[at 0 K, r2SCAN] tetragonal Li2MgGeS4 (I-4, no. 82): maximum clamped Pockels coefficient r^S = 1.21 pm/V, largest n³r at constant strain = 10.0 pm/V, max. n³r^S/ε (ε parallel to the field) = 1.50 pm/V
[at 0 K, r2SCAN] La2O2(CN2) (Fmm2): maximum clamped Pockels coefficient r^S = 5.06 pm/V, n³r^S in the optimum orientation = 56.9 pm/V, max. n³r^S/ε (ε parallel to the field) = 3.30 pm/V
[at 0 K, the Pockels tensor] orthorhombic KCaBr2Cl (Cmcm, no. 63): maximum clamped Pockels coefficient r^S = 0.00 pm/V, clamped n³r/ε in the optimal direction (ε parallel to the applied field) = 0.00 pm/V, largest n³r at constant strain = 0.00 pm/V
[at 0 K, r2SCAN] benitoite-type KZnP3O9: maximum clamped Pockels coefficient r^S = 0.09 pm/V, max. n³r^S/ε (ε parallel to the field) = 0.06 pm/V, n³r^S in the optimum orientation = 0.4 pm/V
[at 0 K, r2SCAN+rVV10] rhombohedral PbCO3 (R3m, no. 160): maximum clamped Pockels coefficient r^S = 6.70 pm/V, largest n³r at constant strain = 62.3 pm/V, clamped n³r/ε in the optimal direction (ε parallel to the applied field) = 3.10 pm/V
[at 0 K, r2SCAN] tetragonal MgHg2ZnS4 (I-42m, no. 121): maximum clamped Pockels coefficient r^S = 9.77 pm/V, largest n³r at constant strain = 153.8 pm/V, clamped n³r/ε in the optimal direction (ε parallel to the applied field) = 10.64 pm/V
[at 0 K, r2SCAN] SrB12H12 (P31c): maximum clamped Pockels coefficient r^S = 3.27 pm/V, max. n³r^S/ε (ε parallel to the field) = 3.77 pm/V, n³r^S in the optimum orientation = 16.7 pm/V
[at 0 K, r2SCAN] monoclinic VSbO4 (C2, no. 5): maximum clamped Pockels coefficient r^S = 15.68 pm/V, largest n³r at constant strain = 236.3 pm/V, clamped n³r/ε in the optimal direction (ε parallel to the applied field) = 11.26 pm/V
[at 0 K, r2SCAN+rVV10] SrPbGeSe4 (Ama2): maximum clamped Pockels coefficient r^S = 14.95 pm/V, n³r^S in the optimum orientation = 281.0 pm/V, max. n³r^S/ε (ε parallel to the field) = 15.91 pm/V
[at 0 K, r2SCAN] triclinic RbSb(CO3)F2 (P1, no. 1): maximum clamped Pockels coefficient r^S = 16.61 pm/V, n³r^S in the optimum orientation = 77.5 pm/V, max. n³r^S/ε (ε parallel to the field) = 7.19 pm/V
[at 0 K, r2SCAN] tetragonal Li4Cd3ZnP4 (I-42m, no. 121): maximum clamped Pockels coefficient r^S = 7.04 pm/V, largest n³r at constant strain = 194.9 pm/V, clamped n³r/ε in the optimal direction (ε parallel to the applied field) = 11.97 pm/V
[at 0 K, r2SCAN] hexagonal KZnBe3F9 (P-6c2, no. 188): maximum clamped Pockels coefficient r^S = 0.41 pm/V, max. n³r^S/ε (ε parallel to the field) = 0.24 pm/V, n³r^S in the optimum orientation = 1.0 pm/V
[at 0 K, the Pockels tensor] orthorhombic BaBiO2Cl (Cmcm, no. 63): maximum clamped Pockels coefficient r^S = 0.00 pm/V, max. n³r^S/ε (ε parallel to the field) = 0.00 pm/V, n³r^S in the optimum orientation = 0.0 pm/V
[at 0 K, r2SCAN] monoclinic LaAlSnS4 (P21, no. 4): maximum clamped Pockels coefficient r^S = 7.32 pm/V, n³r^S in the optimum orientation = 104.7 pm/V, max. n³r^S/ε (ε parallel to the field) = 6.69 pm/V
[at 0 K, r2SCAN] orthorhombic SrB4O7 (Pmn21, no. 31): maximum clamped Pockels coefficient r^S = 0.82 pm/V, n³r^S in the optimum orientation = 4.3 pm/V, max. n³r^S/ε (ε parallel to the field) = 0.46 pm/V
[at 0 K, r2SCAN] tetragonal BaNH (I4mm, no. 107): maximum clamped Pockels coefficient r^S = 11.10 pm/V, n³r^S in the optimum orientation = 103.9 pm/V, max. n³r^S/ε (ε parallel to the field) = 6.76 pm/V